harmonic transition-state theory on rev-vdW-DF2 predicts that RhH(CO)3* → RhH(CO)2* + CO* on Rh(111) (remark: this method missed its lab check on barriers) has a decadic logarithm of the forward rate coefficient in s⁻¹ at 200 °C of 10.4, a decadic logarithm of the forward rate coefficient in s⁻¹ at 300 °C of 10.8, a decadic logarithm of the forward rate coefficient in s⁻¹ at 400 °C of 11.2 and a log10 of the reverse rate constant in s⁻¹ at 300 °C, per site at unit coverages of 7.6.